double perovskite Ba2ScSbO6 / r2SCAN meta-GGA / static dielectric constant: 20.2 [measured: Ba2ScSbO6 (tetragonal): static permittivity = 24.3 (at 1 MHz)]
MgRh4Al3 [No. 123] / r2SCAN meta-GGA / theoretical band-gap energy: 0.00 eV
Pd2Te4Se3 [No. 156] / r2SCAN+rVV10 / magnetic moment: 0.00 μB per atom
NaAlSiTe4 [No. 82] / at 0 K, r2SCAN+rVV10 / maximum rij^S: 3.56 pm/V / max. n³r^S: 58.1 pm/V / best-direction ratio of clamped n³r to the dielectric constant along the field: 6.67 pm/V